crystal, symmetry, case, method, remark, result
Ta5Nb4Ni28, C2/m, "(001) surface, no spin", DFT-r2SCAN, -, work function 4.5 eV
MgCd₇Te₈, "F-43m, cubic", -, r²SCAN+rVV10, -, computed band gap 1.4 eV
Ca₃YTe₄, "Cmmm, orthorhombic", -, r²SCAN+rVV10, -, bulk modulus 48 GPa
YPtAsO₆, "P312, trigonal", -, DFT-HSE06, -, computed band gap 4.2 eV
CrRe₂Au₂HgB₆P₁₂, "P-62m, hexagonal", temperature: 300, "Boltzmann equation in PET-MAD, on a structure that the potential relaxed and DFT didn't", -, "mean lattice thermal conductivity at 300 K by the Boltzmann equation in a learned potential 22.05 W/(m K); lattice thermal conductivity in its best direction at 300 K by the Boltzmann equation in a learned potential 22.62 W/(m K); lattice thermal conductivity in its worst direction at 300 K by the Boltzmann equation in a learned potential 20.90 W/(m K); ratio of the best direction's lattice thermal conductivity to the worst's at 300 K by the Boltzmann equation in a learned potential 1.08; mean lattice thermal conductivity with one isotope of each element at 300 K by the Boltzmann equation in a learned potential 23.06 W/(m K); mean width of the phonons, as a share of their frequency, at 300 K by the Boltzmann equation in a learned potential 0.46 %"
Ti₄CN₂, "Cmmm, orthorhombic", -, DFT-r2SCAN, -, logarithmic mean energy of the phonons that couple 39.2 meV; product of λ and the phonons' mean square energy in r2SCAN 604 meV²
Ir4Si3As, Cmc21, (100) surface, DFT-r2SCAN, -, surface energy 1.7 J/m²
SrPd₂Sn (0001), "R-3m, rhombohedral", -, DFT-PBEsol, -, work function 1.9 eV
CuBe₂O₃, "P4₂/mmc, tetragonal", -, r²SCAN+U, -, density 4.45 g/cm³; energy above competing phases 29 meV/atom
Bi₂As (0 3 1), "Imma, orthorhombic", -, r²SCAN+rVV10, -, work function 4.3 eV
LuHf₇NiRh₄Ir₃Bi₈, "R3m, rhombohedral", -, r²SCAN+rVV10, -, density 13.34 g/cm³; energy above competing phases 11 meV/atom; cohesive energy 5.82 eV/atom
AlTi₄N₃ MAX phase, -, -, anisotropic Eliashberg theory in r²SCAN, -, "superconducting temperature by anisotropic Eliashberg theory in r2SCAN, with any correction for spin-orbit coupling 0.0 K"
Li2Ti3O6, Fddd, -, DFT-r2SCAN, -, volume 9 Å³ per atom
Cu₁₃Al₂SnS₁₆ (2 1 1), "I-42m, tetragonal", -, DFT-r2SCAN, -, surface energy 0.6 J/m²
Ta₉MnFe₁₀Sb₁₀, "P-4m2, tetragonal", -, DFT-r2SCAN, -, computed band gap 0.0 eV
YBiTe, P4/nmm, (101) surface, r²SCAN+rVV10, -, surface energy 0.7 J/m²
Ba₃Nb₅O₁₄N, "P2, monoclinic", -, r²SCANh, -, energy of formation -3.0 eV per atom
V₂MnCo₂NiSb₃, "Imm2, orthorhombic", "u: 3.0, double counting: fixed, bands: r2scan, kelvin: 600", "r²SCAN+DMFT at 600 K with U = 3 eV and a fixed double counting, paramagnetic, with an assumed rate for phonons", -, paramagnet's resistivity at 600 K by DMFT 445 μΩ cm; paramagnet's Seebeck coefficient at 600 K by DMFT -116 μV/K
MgNi₂Pb, "Fm-3m, cubic", -, DFT-r2SCAN, -, shear modulus 37 GPa; Young's modulus 100 GPa
Sr2Pr3As4Br, P63/mmc, -, r²SCAN+rVV10, -, energy of formation -1.8 eV per atom
beta-silver gallium oxide, -, -, "strained cells' levels (r²SCAN, without spin-orbit coupling)", -, electrons' deformation potential 3.4 eV
GeO, R3, -, "r²SCAN with the gap of HSE06, with independent particles", -, film's extinction coefficient k at 248 nm 1.38; film's refractive index n at 248 nm 2.49
Ti₂O₂N, "P-3m1, trigonal", -, DFT-r2SCAN, the magnetic order is undecided, net moment 0.1 μB per atom
BaHfTe3, Pnma, -, r²SCANh, -, energy of formation -1.5 eV per atom